{"compound": "amorphous In-Ga oxide (In:Ga = 2:1)", "system": "O atom (bonded to 3 In and 1 Ga at 1.81 to 2.63 Å), defect-free, quenched sample 3", "method": "LAK on r²SCAN geometries", "remark": "such values missed their lab check; a learned potential made the glass", "quadrupole coupling C_Q of ¹⁷O [MHz]": 2.91}
{"compound": "amorphous In-Ga-Zn-O (In:Ga:Zn = 2:1:3)", "system": "O atom (bonded to 2 In and 2 Zn at 1.99 to 2.24 Å), sample 7, generated by quenching, no defect introduced", "method": "r²SCAN with semicore states", "remark": "such values missed their lab check; a learned potential made the glass", "quadrupole coupling C_Q of ¹⁷O [MHz]": -2.63}
{"compound": "amorphous ternary oxide containing gallium and zinc in a mole ratio of 1 to 2", "system": "O atom (bonded to 3 Ga at 1.84 to 2.08 Å), sample 5, generated by quenching, no defect introduced", "method": "r²SCAN with semicore states", "remark": "such values missed their lab check; a learned potential made the glass", "quadrupole coupling C_Q of ¹⁷O [MHz]": 4.84}
{"compound": "amorphous ternary oxide containing indium and gallium in a mole ratio of 1 to 5", "system": "O atom (bonded to 3 Ga at 1.83 to 2.04 Å) (the higher in coupling of 2 such), sample 3, generated by quenching, no defect introduced", "method": "r²SCAN with semicore states", "remark": "such values missed their lab check; a learned potential made the glass", "quadrupole coupling C_Q of ¹⁷O [MHz]": 6.03}
{"compound": "amorphous ternary oxide containing indium and gallium in a mole ratio of 1 to 1", "system": "O atom (bonded to 1 In and 2 Ga; 3.07 Å from the defect) at an O vacancy with one H 2.6 Å away (charge -1; as H on metal; the missing O was bonded to 2 In and 1 Ga; the metals nearest to the vacant site are Ga at 1.6 Å, In at 1.9 Å, In at 2.0 Å, Ga at 3.6 Å and In at 3.7 Å)", "method": "HSE06 on r²SCAN geometries", "remark": "such values missed their lab check; a learned potential made the glass; metals trap two of the electrons, and in HSE06 such forms are almost never as stable as charge +1", "quadrupole coupling C_Q of ¹⁷O [MHz]": 6.04}
{"compound": "amorphous In-Ga-Zn-O (In:Ga:Zn = 2:3:1)", "system": "O atom (bonded to 1 In and 2 Ga; 2.65 Å from the defect) at an O vacancy (charge +2; the missing O was bonded to 1 In, 1 Ga and 1 Zn; nearest metals Zn at 2.3 Å, In at 2.4 Å, Ga at 2.6 Å, In at 3.0 Å and In at 3.2 Å)", "method": "LAK on r²SCAN geometries", "remark": "such values missed their lab check; a learned potential made the glass; includes a lasting rearrangement of the glass; the sign means little, as η is near 1", "quadrupole coupling C_Q of ¹⁷O [MHz]": 4.16}
{"compound": "amorphous In-Zn oxide (In:Zn = 1:3)", "system": "O atom (bonded to 1 In and 3 Zn; 3.50 Å from the defect) at interstitial H (charge +1; as a hydroxyl; nearest metals Zn at 2.4 Å, Zn at 2.5 Å, Zn at 2.7 Å, In at 2.8 Å and Zn at 3.0 Å)", "method": "HSE06 on r²SCAN geometries", "remark": "such values missed their lab check; a learned potential made the glass", "quadrupole coupling C_Q of ¹⁷O [MHz]": -1.67}
{"compound": "amorphous In-Ga-Zn-O (In:Ga:Zn = 3:2:1)", "system": "O atom (bonded to 2 In and 1 Ga; 2.87 Å from the defect) at an O vacancy with one H 2.8 Å away (charge -1; as H on metal; the missing O was bonded to 4 In; the metals nearest to the vacant site are In at 1.7 Å, In at 2.0 Å, In at 2.2 Å, In at 2.4 Å and Ga at 3.4 Å)", "method": "LAK on r²SCAN geometries", "remark": "such values missed their lab check; a learned potential made the glass; it may ionize in a larger cell; metals trap two of the electrons, and in HSE06 such forms are almost never as stable as charge +1", "quadrupole coupling C_Q of ¹⁷O [MHz]": 5.47}
{"compound": "amorphous ternary oxide containing indium and zinc in a mole ratio of 1 to 5", "system": "O atom (bonded to 1 In and 3 Zn; 2.93 Å from the defect) at interstitial H (charge +1; as a hydroxyl; nearest metals Zn at 2.4 Å, Zn at 2.4 Å, Zn at 2.6 Å, Zn at 2.6 Å and In at 2.7 Å)", "method": "HSE06 on r²SCAN geometries", "remark": "such values missed their lab check; a learned potential made the glass", "quadrupole coupling C_Q of ¹⁷O [MHz]": 1.20}
{"compound": "amorphous In-Ga-Zn-O (In:Ga:Zn = 4:1:1)", "system": "O atom (neighbours Ga at 1.87 Å (which has 4 O), Ga at 1.98 Å (4 O), Zn at 2.05 Å (3 O), In at 2.18 Å (5 O); 2.54 Å from the defect) at an O vacancy (charge 0; the missing O was bonded to 2 In, 1 Ga and 1 Zn; nearest metals Zn at 1.7 Å, Ga at 1.7 Å, In at 2.4 Å, In at 2.4 Å and Ga at 3.3 Å)", "method": "DFT (r2SCAN)", "remark": "such values missed their lab check; a learned potential made the glass", "quadrupole coupling C_Q of ¹⁷O [MHz]": 2.14, "field-gradient asymmetry η": 0.55}
{"compound": "amorphous In-Ga-Zn-O (In:Ga:Zn = 1:2:1)", "system": "O atom (bonded to 3 In and 1 Ga; 3.86 Å from the defect) at interstitial H (charge +1; as a hydroxyl; nearest metals Zn at 2.4 Å, Ga at 2.5 Å, In at 2.7 Å, Zn at 2.8 Å and Zn at 2.9 Å)", "method": "DFT (r2SCAN)", "remark": "such values missed their lab check; a learned potential made the glass", "quadrupole coupling C_Q of ¹⁷O [MHz]": 2.69, "field-gradient asymmetry η": 0.07}
{"compound": "amorphous ternary oxide containing gallium and zinc in a mole ratio of 5 to 1", "system": "O atom (bonded to 2 Ga and 1 Zn; 3.28 Å from the defect) (the lower in coupling of 2 such) at an O vacancy (charge +2; the missing O was bonded to 3 Ga and 1 Zn; nearest metals Ga at 1.9 Å, Ga at 2.3 Å, Zn at 2.5 Å, Ga at 2.8 Å and Ga at 3.0 Å)", "method": "LAK on r²SCAN geometries", "remark": "such values missed their lab check; a learned potential made the glass; includes a lasting rearrangement of the glass", "quadrupole coupling C_Q of ¹⁷O [MHz]": 4.79}